Simulation summary

HSE06 gives CsHF (C2/m) a calculated minimum vertical band gap of 7.398 eV.